Simulation summary

r2SCAN molecular dynamics predicts that one impact of a neutral 35 eV Ar atom on bare monoclinic HfO2(-111) (incident along the normal, on a line that passes 0.80 Å from O 1.2 Å below the top and 1.59 Å from Hf 1.2 Å below the top, slab at 0 K, depths below the host's highest atom, negative above it) (remark: one trajectory, not a mean) has a depth z of the projectile 1 fs into the simulation of -2.92 Å, a depth z of the projectile 6 fs into the simulation of -2.27 Å, a depth z of the projectile 11 fs into the simulation of -1.62 Å, a depth z of the projectile 16 fs into the simulation of -0.97 Å, a depth z of the projectile 21.3 fs into the simulation of -0.33 Å and a depth z of the projectile 29.2 fs into the simulation of 0.39 Å. r2SCAN molecular dynamics gives one impact of a neutral 25 eV Ar atom on initially bare Cu(111), after adding 9.1 Cl per nm² (incident along the normal, on a line that passes 0.30 Å from Cu 0.5 Å below the top and 1.30 Å from Cu 2.5 Å below the top, slab at 0 K, depths below the host's highest atom, negative above it) (remark: one trajectory, not a mean) a depth z of the projectile 1.2 fs into the simulation of -3.74 Å, a depth z of the projectile 7.1 fs into the simulation of -3.09 Å, a depth z of the projectile 13 fs into the simulation of -2.44 Å, a depth z of the projectile 19 fs into the simulation of -1.79 Å, a depth z of the projectile 25.1 fs into the simulation of -1.15 Å and a depth z of the projectile 30.8 fs into the simulation of -0.73 Å. r2SCAN molecular dynamics gives one impact of a neutral 35 eV Ar atom on Cl-passivated 2×1 Si(100) surface with each dimer atom capped by a single Cl (incident along the normal, on a line that passes 1.91 Å from Si 1.2 Å below the top and 0.14 Å from Si 2.5 Å below the top, slab at 0 K, depths below the host's highest atom, negative above it) (remark: the slab is thin for this impact; one trajectory, not a mean) a depth z of the projectile 548.7 fs into the simulation of 3.21 Å. r2SCAN molecular dynamics gives one impact of a neutral 25 eV Ar atom on rearranged form of amorphous Si3N4 with F and NH (incident along the normal, aimed at a point 0.1 Å from the highest Si atom, on a line that passes 0.69 Å from F 0.6 Å above the top and 0.10 Å from Si 0.8 Å below the top, slab at 0 K, depths below the host's highest atom, negative above it) (remark: one trajectory, not a mean; a learned potential made the glass) a depth z of the projectile 64.7 fs into the simulation of -0.47 Å, a depth z of the projectile 102.2 fs into the simulation of -1.04 Å, a depth z of the projectile 118.7 fs into the simulation of -1.39 Å, a depth z of the projectile 135.2 fs into the simulation of -1.76 Å and a depth z of the projectile 167.8 fs into the simulation of -2.50 Å. r2SCAN molecular dynamics predicts that one impact of a neutral 4 eV Xe atom on uncovered Pt(111) substrate (polar angle of incidence 45°, impact parameters of 1.17 Å and 1.94 Å with respect to two first-layer Pt atoms, surface temperature 0 K, depth counted downward from the top host atom) (remark: one trajectory, not a mean) has a depth z of the projectile 1.3 fs into the simulation of -4.24 Å, a depth z of the projectile 27.2 fs into the simulation of -3.79 Å, a depth z of the projectile 53.6 fs into the simulation of -3.33 Å, a depth z of the projectile 80.2 fs into the simulation of -2.86 Å, a depth z of the projectile 107.7 fs into the simulation of -2.42 Å and a depth z of the projectile 137.3 fs into the simulation of -2.06 Å. r2SCAN molecular dynamics predicts that one impact of a neutral 15 eV Ar atom on uncovered W(110) substrate (normally incident on a substrate at 0 K, aimed 0.1 Å off the center of the widest hollow among the outermost atoms, along a line 1.57 and 1.73 Å from two top-layer tungsten atoms, depths from the outermost substrate atom, negative on the vacuum side) (remark: one trajectory, not a mean) has a depth z of the projectile 1.3 fs into the simulation of -3.99 Å, a depth z of the projectile 8.9 fs into the simulation of -3.34 Å, a depth z of the projectile 16.6 fs into the simulation of -2.69 Å, a depth z of the projectile 24.5 fs into the simulation of -2.04 Å, a depth z of the projectile 33 fs into the simulation of -1.40 Å and a depth z of the projectile 44.5 fs into the simulation of -0.85 Å. r2SCAN molecular dynamics predicts that one impact of a neutral 25 eV Ar atom on bare Si0.5Ge0.5(100), with buckled dimers (p(2×2)) (incident along the normal, aimed at a point 0.1 Å from the highest Si atom, on a line that passes 0.10 Å from Si 0.9 Å below the top and 1.97 Å from Ge 3.1 Å below the top, slab at 0 K, depths below the host's highest atom, negative above it) (remark: one trajectory, not a mean) has a depth z of the projectile 1.2 fs into the simulation of -3.02 Å, a depth z of the projectile 7.1 fs into the simulation of -2.37 Å, a depth z of the projectile 13 fs into the simulation of -1.72 Å, a depth z of the projectile 19.1 fs into the simulation of -1.07 Å, a depth z of the projectile 26 fs into the simulation of -0.45 Å and a depth z of the projectile 27.5 fs into the simulation of -0.35 Å. r2SCAN molecular dynamics predicts that one impact of a neutral 5 eV H atom on monolayer MoS₂ (normal incidence, impact parameters 1.44 and 1.89 Å to two top-layer S atoms, slab at 0 K, depth measured from the topmost host atom, positive inward) (remark: one trajectory, not a mean) has a depth z of the projectile 12.7 fs into the simulation of 1.11 Å, a depth z of the projectile 16.8 fs into the simulation of 2.30 Å, a depth z of the projectile 21.1 fs into the simulation of 3.46 Å, a depth z of the projectile 27.1 fs into the simulation of 5.18 Å and a depth z of the projectile 31.2 fs into the simulation of 6.32 Å. r2SCAN molecular dynamics predicts that one impact of a neutral 50 eV Ar atom on rearranged form of amorphous SiO2 with F (incident along the normal, aimed at a point 0.1 Å from the middle of the widest gap between the top atoms, on a line that passes 1.84 Å from F 0.5 Å below the top and 1.56 Å from O 1.2 Å below the top, slab at 0 K, depths below the host's highest atom, negative above it) (remark: one trajectory, not a mean; a learned potential made the glass) has a depth z of the projectile 27.2 fs into the simulation of 1.69 Å, a depth z of the projectile 31.9 fs into the simulation of 2.30 Å, a depth z of the projectile 41.7 fs into the simulation of 3.35 Å, a depth z of the projectile 43.1 fs into the simulation of 3.46 Å, a depth z of the projectile 72.7 fs into the simulation of 5.09 Å and a depth z of the projectile 138.9 fs into the simulation of 6.60 Å.